Relaxed structures from a DFT study of the reaction MeOH → OMe* + H* (dissociative adsorption) on bare InP(110)

They can include metastable forms and reference structures, such as a clean host or a free molecule. Learned potentials proposed many of the starting structures, and made any amorphous part.

A slab (CH4In30OP30), relaxed in r2SCAN+rVV10 with the first 24 atoms held:
66
Lattice="12.4857 0 0 0 11.7716 0 0 0 25" pbc="T T F"
P 2.082 1.655 6
P 6.243 1.657 6.001
P 10.404 1.655 6
P 2.081 7.543 6.002
P 6.243 7.545 6.001
P 10.405 7.543 6.002
In 0 0.414 6.651
In 4.163 0.413 6.651
In 8.323 0.413 6.651
In 0 6.3 6.651
In 4.162 6.301 6.651
In 8.323 6.301 6.651
In 2.083 2.927 8.23
In 6.243 2.928 8.231
In 10.403 2.927 8.23
In 2.08 8.813 8.234
In 6.243 8.815 8.232
In 10.406 8.813 8.234
P 0 4.403 8.308
P 4.162 4.407 8.311
P 8.323 4.407 8.311
P 0 10.293 8.313
P 4.161 10.292 8.313
P 8.325 10.292 8.313
In 4.168 0.001 10.393
In 8.318 -0.001 10.397
In 12.474 0.004 10.394
P 2.077 1.488 10.374
P 6.243 1.503 10.389
P 10.396 1.505 10.391
In 0.002 5.899 10.386
In 4.168 5.913 10.38
In 8.327 5.902 10.392
P 2.079 7.401 10.393
P 6.25 7.404 10.395
P 10.41 7.403 10.398
P 4.167 4.412 12.423
In 2.095 2.942 12.487
In 6.241 2.936 12.535
In 10.406 2.939 12.536
P 0.004 4.41 12.467
P 8.323 4.411 12.471
P 0.011 10.31 12.489
P 4.162 10.278 12.471
P 8.308 10.279 12.479
In 2.08 8.798 12.568
In 6.228 8.774 12.591
In 10.406 8.827 12.56
In 0.006 0.448 14.134
In 4.205 0.407 14.108
In 8.341 0.414 14.12
In 8.298 6.296 14.148
In 12.474 6.311 14.127
In 4.122 6.143 14.266
P 2.128 1.679 14.738
P 6.264 1.666 14.776
P 10.41 1.68 14.783
P 2.069 7.534 14.78
P 6.2 7.492 14.805
P 10.388 7.538 14.78
H 3.374 3.707 15.548
O 3.857 4.495 15.873
H 2.319 5.122 17.148
C 3.369 4.828 17.185
H 3.967 5.665 17.538
H 3.502 3.975 17.849

A slab (CH4In30OP30), relaxed in r2SCAN+rVV10 with the first 24 atoms held:
66
Lattice="12.4857 0 0 0 11.7716 0 0 0 25" pbc="T T F"
P 2.082 1.655 6
P 6.243 1.657 6.001
P 10.404 1.655 6
P 2.081 7.543 6.002
P 6.243 7.545 6.001
P 10.405 7.543 6.002
In 0 0.414 6.651
In 4.163 0.413 6.651
In 8.323 0.413 6.651
In 0 6.3 6.651
In 4.162 6.301 6.651
In 8.323 6.301 6.651
In 2.083 2.927 8.23
In 6.243 2.928 8.231
In 10.403 2.927 8.23
In 2.08 8.813 8.234
In 6.243 8.815 8.232
In 10.406 8.813 8.234
P 0 4.403 8.308
P 4.162 4.407 8.311
P 8.323 4.407 8.311
P 0 10.293 8.313
P 4.161 10.292 8.313
P 8.325 10.292 8.313
In 4.169 0.001 10.392
In 12.474 0.005 10.394
P 2.078 1.488 10.375
P 6.244 1.503 10.388
P 10.396 1.504 10.391
In 0.002 5.897 10.388
In 4.167 5.915 10.379
In 8.328 5.902 10.391
P 2.078 7.401 10.39
P 6.25 7.403 10.396
P 10.411 7.403 10.399
In 8.317 11.768 10.4
P 4.164 4.42 12.425
In 2.099 2.943 12.488
In 6.235 2.942 12.529
In 10.409 2.938 12.534
P 0.006 4.41 12.471
P 8.324 4.408 12.468
P 0.011 10.314 12.489
P 4.165 10.271 12.467
P 8.305 10.275 12.482
In 2.077 8.797 12.564
In 6.226 8.763 12.597
In 10.409 8.828 12.56
In 0.01 0.449 14.139
In 4.203 0.4 14.101
In 8.347 0.413 14.118
In 8.307 6.294 14.143
In 12.48 6.311 14.135
In 4.109 6.141 14.282
P 2.135 1.678 14.739
P 6.263 1.66 14.764
P 10.412 1.681 14.783
P 2.068 7.545 14.778
P 6.204 7.475 14.813
P 10.39 7.538 14.78
H 3.316 3.711 15.619
O 3.788 4.521 15.895
H 5.665 4.476 16.77
C 4.631 4.256 17.033
H 4.553 3.207 17.311
H 4.308 4.89 17.858

A slab (CH4In30OP30), relaxed in r2SCAN+rVV10 with the first 24 atoms held:
66
Lattice="12.4857 0 0 0 11.7716 0 0 0 25" pbc="T T F"
P 2.082 1.655 6
P 6.243 1.657 6.001
P 10.404 1.655 6
P 2.081 7.543 6.002
P 6.243 7.545 6.001
P 10.405 7.543 6.002
In 0 0.414 6.651
In 4.163 0.413 6.651
In 8.323 0.413 6.651
In 0 6.3 6.651
In 4.162 6.301 6.651
In 8.323 6.301 6.651
In 2.083 2.927 8.23
In 6.243 2.928 8.231
In 10.403 2.927 8.23
In 2.08 8.813 8.234
In 6.243 8.815 8.232
In 10.406 8.813 8.234
P 0 4.403 8.308
P 4.162 4.407 8.311
P 8.323 4.407 8.311
P 0 10.293 8.313
P 4.161 10.292 8.313
P 8.325 10.292 8.313
In 0 0.016 10.388
In 4.16 0.009 10.391
In 8.325 0.012 10.388
P 2.082 1.512 10.394
P 6.243 1.506 10.388
P 10.403 1.512 10.39
In 0.003 5.892 10.387
In 4.163 5.895 10.394
In 8.322 5.896 10.391
P 2.081 7.392 10.391
P 6.242 7.395 10.391
P 10.407 7.39 10.39
In 6.236 2.932 12.537
In 10.405 2.933 12.544
P 0.004 4.405 12.47
P 4.166 4.416 12.465
P 8.322 4.407 12.473
In 2.079 8.809 12.549
In 10.406 8.819 12.54
P 0.001 10.295 12.461
P 4.161 10.286 12.468
P 8.319 10.286 12.459
In 2.094 2.936 12.55
In 6.238 8.801 12.557
In 0.002 0.414 14.12
In 4.154 0.409 14.121
In 8.336 0.406 14.112
In -0.001 6.31 14.118
In 8.322 6.312 14.124
In 4.162 6.219 14.235
P 6.248 1.637 14.761
P 2.08 1.655 14.783
P 10.406 1.656 14.776
P 2.075 7.547 14.769
P 6.244 7.542 14.78
P 10.404 7.548 14.773
O 3.926 4.946 16.167
H 5.732 4.039 16.423
H 3.224 5.361 16.681
C 5.034 4.612 17.03
H 5.513 5.515 17.411
H 4.679 3.986 17.848

A slab (CH4In30OP30), relaxed in r2SCAN+rVV10 with the first 24 atoms held:
66
Lattice="12.4857 0 0 0 11.7716 0 0 0 25" pbc="T T F"
P 2.082 1.655 6
P 6.243 1.657 6.001
P 10.404 1.655 6
P 2.081 7.544 6.002
P 6.243 7.545 6.001
P 10.405 7.544 6.002
In 0 0.414 6.65
In 4.163 0.413 6.651
In 8.323 0.413 6.651
In 0 6.3 6.651
In 4.162 6.301 6.651
In 8.323 6.301 6.651
In 2.083 2.927 8.23
In 6.243 2.928 8.231
In 10.403 2.927 8.23
In 2.08 8.813 8.234
In 6.243 8.815 8.232
In 10.406 8.813 8.234
P 0 4.403 8.308
P 4.162 4.407 8.311
P 8.323 4.407 8.311
P 0 10.294 8.313
P 4.161 10.292 8.313
P 8.325 10.292 8.313
In 4.167 0.002 10.391
In 12.474 0.007 10.393
P 2.078 1.491 10.376
P 6.244 1.503 10.387
P 10.396 1.506 10.391
In 0.002 5.897 10.388
In 4.166 5.912 10.381
In 8.328 5.901 10.392
P 2.078 7.399 10.389
P 6.25 7.402 10.396
P 10.411 7.402 10.398
In 8.318 11.77 10.398
P 4.164 4.419 12.43
In 2.098 2.942 12.493
In 6.235 2.941 12.529
In 10.408 2.939 12.537
P 0.006 4.41 12.472
P 8.324 4.409 12.47
P 0.01 10.312 12.486
P 4.163 10.271 12.464
P 8.307 10.275 12.479
In 2.076 8.797 12.561
In 6.227 8.768 12.592
In 10.409 8.826 12.559
In 0.011 0.445 14.137
In 4.196 0.396 14.101
In 8.351 0.41 14.117
In 8.307 6.297 14.144
In 12.483 6.312 14.136
In 4.115 6.149 14.279
P 2.132 1.676 14.743
P 6.262 1.651 14.758
P 10.413 1.679 14.784
P 2.07 7.549 14.777
P 6.207 7.485 14.811
P 10.392 7.539 14.781
H 3.373 3.728 15.665
O 3.799 4.566 15.931
H 5.439 3.637 16.831
C 4.653 4.353 17.071
H 5.091 5.319 17.315
H 4.056 3.999 17.912

A slab (CH4In30OP30), relaxed in r2SCAN+rVV10 with the first 24 atoms held:
66
Lattice="12.4857 0 0 0 11.7716 0 0 0 25" pbc="T T F"
P 2.082 1.655 6
P 6.243 1.657 6.001
P 10.404 1.655 6
P 2.081 7.543 6.002
P 6.243 7.545 6.001
P 10.405 7.543 6.002
In 0 0.414 6.651
In 4.163 0.413 6.651
In 8.323 0.413 6.651
In 0 6.3 6.651
In 4.162 6.301 6.651
In 8.323 6.301 6.651
In 2.083 2.927 8.23
In 6.243 2.928 8.231
In 10.403 2.927 8.23
In 2.08 8.813 8.234
In 6.243 8.815 8.232
In 10.406 8.813 8.234
P 0 4.403 8.308
P 4.162 4.407 8.311
P 8.323 4.407 8.311
P 0 10.293 8.313
P 4.161 10.292 8.313
P 8.325 10.292 8.313
In 0 0.019 10.391
In 4.168 0.018 10.394
P 2.082 1.516 10.401
P 6.253 1.51 10.389
P 10.395 1.502 10.383
In 4.18 5.887 10.403
In 8.316 5.889 10.401
In 12.474 5.892 10.38
P 2.084 7.369 10.361
P 6.243 7.395 10.387
P 10.4 7.389 10.394
In 8.32 11.769 10.395
P 12.479 4.367 12.436
In 2.1 8.866 12.426
In 6.221 2.934 12.544
In 10.375 2.915 12.537
P 4.171 4.44 12.47
P 8.313 4.424 12.498
In 10.395 8.82 12.54
P 4.18 10.311 12.49
P 8.301 10.27 12.466
P 12.48 10.292 12.474
In 2.126 2.935 12.572
In 6.219 8.763 12.571
In 0.006 0.436 14.117
In 8.31 0.401 14.113
In 12.311 6.204 14.11
In 4.163 0.451 14.153
In 8.302 6.315 14.179
P 2.123 7.227 14.415
In 4.412 5.91 14.541
P 10.393 1.647 14.765
P 2.071 1.671 14.805
P 6.257 1.67 14.782
P 6.269 7.594 14.828
P 10.387 7.576 14.813
H 1.966 8.108 15.514
O 4.197 4.626 16.086
H 6.146 4.268 16.76
C 5.163 4.626 17.107
H 5.311 5.618 17.56
H 4.836 3.946 17.9

A slab (CH4In30OP30), relaxed in r2SCAN+rVV10 with the first 24 atoms held:
66
Lattice="12.4857 0 0 0 11.7716 0 0 0 25" pbc="T T F"
P 2.082 1.655 6
P 6.243 1.657 6.001
P 10.404 1.655 6
P 2.081 7.543 6.002
P 6.243 7.545 6.001
P 10.405 7.543 6.002
In 0 0.414 6.651
In 4.163 0.413 6.651
In 8.323 0.413 6.651
In 0 6.3 6.651
In 4.162 6.301 6.651
In 8.323 6.301 6.651
In 2.083 2.927 8.23
In 6.243 2.928 8.231
In 10.403 2.927 8.23
In 2.08 8.813 8.234
In 6.243 8.815 8.232
In 10.406 8.813 8.234
P 0 4.403 8.308
P 4.162 4.407 8.311
P 8.323 4.407 8.311
P 0 10.293 8.313
P 4.161 10.292 8.313
P 8.325 10.292 8.313
In 0.002 0.018 10.392
In 4.169 0.019 10.394
P 2.083 1.516 10.401
P 6.253 1.511 10.391
P 10.396 1.502 10.383
In 4.18 5.887 10.401
In 8.316 5.889 10.401
In 12.475 5.892 10.38
P 2.084 7.369 10.362
P 6.244 7.395 10.387
P 10.4 7.389 10.394
In 8.32 11.77 10.395
P 12.48 4.366 12.436
In 2.103 8.864 12.429
In 6.22 2.936 12.548
In 10.376 2.914 12.537
P 4.17 4.442 12.468
P 8.314 4.425 12.499
In 10.396 8.819 12.539
P 4.182 10.312 12.491
P 8.304 10.27 12.464
P 12.482 10.29 12.474
In 2.127 2.935 12.572
In 6.221 8.764 12.569
In 0.008 0.435 14.117
In 8.311 0.4 14.113
In 12.31 6.204 14.11
In 4.166 0.453 14.153
In 8.303 6.316 14.179
P 2.124 7.225 14.419
In 4.415 5.912 14.539
P 10.395 1.645 14.764
P 2.073 1.671 14.805
P 6.26 1.67 14.784
P 6.27 7.597 14.826
P 10.388 7.577 14.813
H 1.966 8.107 15.517
O 4.24 4.583 16.053
H 6.234 4.466 16.692
C 5.206 4.585 17.073
H 5.015 3.737 17.739
H 5.183 5.502 17.68

A slab (CH4In30OP30), relaxed in r2SCAN+rVV10 with the first 24 atoms held:
66
Lattice="12.4857 0 0 0 11.7716 0 0 0 25" pbc="T T F"
P 2.082 1.655 6
P 6.243 1.657 6.001
P 10.404 1.655 6
P 2.081 7.543 6.002
P 6.243 7.545 6.001
P 10.405 7.543 6.002
In 0 0.414 6.651
In 4.163 0.413 6.651
In 8.323 0.413 6.651
In 0 6.3 6.651
In 4.162 6.301 6.651
In 8.323 6.301 6.651
In 2.083 2.927 8.23
In 6.243 2.928 8.231
In 10.403 2.927 8.23
In 2.08 8.813 8.234
In 6.243 8.815 8.232
In 10.406 8.813 8.234
P 0 4.403 8.308
P 4.162 4.407 8.311
P 8.323 4.407 8.311
P 0 10.293 8.313
P 4.161 10.292 8.313
P 8.325 10.292 8.313
In 0.006 0.025 10.386
In 4.17 0.025 10.386
In 8.324 0.013 10.387
P 2.088 1.526 10.403
P 6.251 1.521 10.394
P 10.403 1.51 10.382
In 4.178 5.863 10.433
In 8.313 5.88 10.404
In 12.472 5.885 10.384
P 2.086 7.354 10.356
P 6.239 7.381 10.376
P 10.395 7.379 10.387
P 12.481 4.365 12.447
In 2.1 8.852 12.415
P 8.312 10.287 12.448
P 12.478 10.271 12.445
In 10.373 2.916 12.541
P 8.311 4.425 12.509
P 4.172 4.456 12.55
In 6.241 8.773 12.533
In 10.389 8.814 12.526
P 4.182 10.291 12.458
In 2.126 2.931 12.583
In 6.217 2.936 12.558
In 4.158 0.406 14.13
In 8.296 0.399 14.118
In 12.452 0.399 14.093
In 12.317 6.217 14.106
In 8.31 6.333 14.172
P 2.125 7.241 14.422
In 4.458 6.001 14.595
P 2.047 1.598 14.774
P 10.383 1.639 14.766
P 6.231 1.65 14.785
P 10.396 7.59 14.807
P 6.317 7.672 14.804
H 1.945 8.141 15.502
H 2.498 4.361 16.413
O 4.444 5.151 16.418
H 3.805 3.172 16.47
C 3.514 4.179 16.803
H 3.443 4.159 17.898

A slab (CH4In30OP30), relaxed in r2SCAN+rVV10 with the first 24 atoms held:
66
Lattice="12.4857 0 0 0 11.7716 0 0 0 25" pbc="T T F"
P 2.082 1.655 6
P 6.243 1.657 6.001
P 10.404 1.655 6
P 2.081 7.544 6.002
P 6.243 7.545 6.001
P 10.405 7.544 6.002
In 0 0.414 6.65
In 4.163 0.413 6.651
In 8.323 0.413 6.651
In 0 6.3 6.651
In 4.162 6.301 6.651
In 8.323 6.301 6.651
In 2.083 2.927 8.23
In 6.243 2.928 8.231
In 10.403 2.927 8.23
In 2.08 8.813 8.234
In 6.243 8.815 8.232
In 10.406 8.813 8.234
P 0 4.403 8.308
P 4.162 4.407 8.311
P 8.323 4.407 8.311
P 0 10.294 8.313
P 4.161 10.292 8.313
P 8.325 10.292 8.313
In 0.001 0.019 10.391
In 4.169 0.018 10.394
P 2.083 1.517 10.402
P 6.253 1.51 10.389
P 10.395 1.502 10.382
In 4.18 5.886 10.403
In 8.316 5.889 10.401
In 12.475 5.893 10.381
P 2.084 7.369 10.362
P 6.243 7.395 10.387
P 10.4 7.389 10.394
In 8.32 11.768 10.395
P 12.48 4.367 12.437
In 2.1 8.867 12.426
In 6.222 2.935 12.543
In 10.377 2.914 12.536
P 4.172 4.441 12.471
P 8.314 4.424 12.497
In 10.395 8.82 12.539
P 4.181 10.311 12.49
P 8.301 10.27 12.466
P 12.48 10.292 12.473
In 2.127 2.936 12.573
In 6.22 8.761 12.572
In 0.007 0.436 14.117
In 8.312 0.402 14.114
In 12.312 6.205 14.11
In 4.163 0.451 14.153
In 8.304 6.314 14.178
P 2.124 7.228 14.414
In 4.41 5.91 14.544
P 10.394 1.647 14.764
P 2.072 1.671 14.806
P 6.258 1.67 14.781
P 6.27 7.591 14.828
P 10.387 7.577 14.812
H 1.967 8.109 15.513
O 4.18 4.625 16.086
H 6.133 4.28 16.759
C 5.141 4.606 17.113
H 5.264 5.583 17.604
H 4.823 3.888 17.877
